DFT results

Within rigid-ion Morse (force field), a (0001)-oriented α-quartz GeO2 surface (5.6 Å slab) is found to have an E_surf of 2.29 J/m2.
Within PBE+D3(BJ), a (11-20)-oriented BiAlO3 surface [R-3] (7.6 Å slab) (remark: doubtful: it includes the strain energy of another functional's geometry) is found to have an E_surf of 1.01 J/m2.
Within DFT (LDA), a (001)-oriented MnP-type CoAs surface (8.8 Å slab) (remark: doubtful: it includes the strain energy of another functional's geometry) is found to have an E_surf of 1.62 J/m2.
a (100)-oriented In3P2Sb surface [I-4m2] (4.4 Å slab) was studied in DFT-PBEsol (remark: doubtful: it includes the strain energy of another functional's geometry), where its E_surf equals 0.46 J/m2.
Within PBEsol+D3(BJ), a (11-20)-oriented ordered Cd0.5Zn0.5S0.5Se0.5 surface [P3m1] (4.1 Å slab) (remark: doubtful: it includes the strain energy of another functional's geometry) is found to have an E_surf of 0.51 J/m2.
Within PET-OMAD-S (machine-learned potential), a (11-20)-oriented CuPt-ordered In0.5Ga0.5Sb surface (4.5 Å slab) is found to have an E_surf of 0.40 J/m2.
Within DFT-r2SCAN, a (11-20)-oriented AlGaNAs surface [R3m] (5.4 Å slab) is found to have an E_surf of 0.57 J/m2.
a (111)-oriented SnNb3 surface [Pm-3m] (7.2 Å slab) was studied in DFT-PBEsol, where its E_surf equals 1.85 J/m2.
Within PET-OMat-S (machine-learned potential), a (100)-oriented AlMnY surface [P4/nmm] (4.2 Å slab) is found to have an E_surf of 1.27 J/m2.
a (10-10)-oriented ordered Ta0.5Nb0.5C surface [R-3m] (3.7 Å slab) was studied in vdW-DF-cx (remark: doubtful: it includes the strain energy of another functional's geometry), where its E_surf equals 3.34 J/m2.
a (001)-oriented CoNiB2 surface [P21/m] (5.3 Å slab) was studied in DFT-PBEsol, where its E_surf equals 2.61 J/m2.
Within DFT-r2SCAN, a (0001)-oriented hexagonal Na3Sb surface (19.1 Å slab) is found to have an E_surf of 0.30 J/m2.
Within optB86b-vdW, the (010) surface of PdNiSi2 [Pmn21] (21.5 Å film) (remark: doubtful: it includes the strain energy of another functional's geometry) is found to have an E_surf of 1.95 J/m2.
Within DFT-PBE, a (10-10)-oriented hexagonal CdTe surface (4.0 Å slab) is found to have an E_surf of 0.16 J/m2.
a (100)-oriented VHfSi surface [P4/nmm] (3.6 Å slab) was studied in DFT (LDA) (remark: doubtful: it includes the strain energy of another functional's geometry), where its E_surf equals 2.83 J/m2.
The (100) surface of HfO2 [P42/nmc] (7.2 Å film) was studied in DFT-r2SCAN, where its E_surf equals 1.23 J/m2.
Within DFT-PBE, a (10-10)-oriented Nb5TaN6 surface [P-62m] (8.9 Å slab) is found to have an E_surf of 2.85 J/m2.
Within DFT-PBEsol, the (111) surface of antifluorite Rb2Se [Fm-3m] (9.2 Å film) is found to have an E_surf of 0.15 J/m2.
Within DFT-PBE, a (010)-oriented PdPtGeSi surface [P21/m] (7.2 Å slab) (remark: doubtful: it includes the strain energy of another functional's geometry) is found to have an E_surf of 1.24 J/m2.
Within CHGNet 0.3.0 (machine-learned potential), a (100)-oriented CoSc3C4 surface [Immm] (8.5 Å slab) is found to have an E_surf of 1.22 J/m2.
Within RPBE+D3, a (010)-oriented GaAl2P2As surface [Imm2] (7.9 Å slab) (remark: doubtful: it includes the strain energy of another functional's geometry) is found to have an E_surf of 0.97 J/m2.
The (010) surface of InGaAlP3 [Imm2] (4.0 Å film) was studied in DFT-PBE, where its E_surf equals 0.56 J/m2.
Within rSCAN, a (001)-oriented rock-salt ScP surface [Fm-3m] (10.5 Å slab) (remark: doubtful: it includes the strain energy of another functional's geometry) is found to have an E_surf of 0.79 J/m2.
Within MACE-MPA-0 (machine-learned potential), a (010)-oriented ordered Ta0.5Nb0.5As2 surface [Cm] (10.1 Å slab) is found to have an E_surf of 1.55 J/m2.
Within DFT-PBEsol, the (010) surface of Si2CGe [Cm] (5.1 Å film) is found to have an E_surf of 1.32 J/m2.
Within rigid-ion Morse (force field), a (110)-oriented zinc-blende ZnO surface (8.2 Å slab) is found to have an E_surf of 1.29 J/m2.
a (0001)-oriented hcp Os surface (13.0 Å slab) was studied in DFT-PBE, where its E_surf equals 2.97 J/m2.
The (11-20) surface of In4GaAs2Sb3 [R3m] (8.9 Å film) was studied in DFT-PBEsol, where its E_surf equals 0.44 J/m2.
Within DFT (LDA), a (11-20)-oriented CdPbSeTe surface [R3m] (8.5 Å slab) (remark: doubtful: it includes the strain energy of another functional's geometry) is found to have an E_surf of 0.39 J/m2.
a (11-20)-oriented BiSb surface [R3m] (8.9 Å slab) was studied in PBEsol+D3 (remark: doubtful: it includes the strain energy of another functional's geometry), where its E_surf equals 0.58 J/m2.
Within DFT-PBEsol, a (010)-oriented ordered Na0.5Li0.5H2N surface [Fdd2] (8.4 Å slab) is found to have an E_surf of 0.22 J/m2.
Within DFT-PBEsol, the (11-20) surface of PdNi2 [P-3m1] (3.9 Å film) is found to have an E_surf of 2.23 J/m2.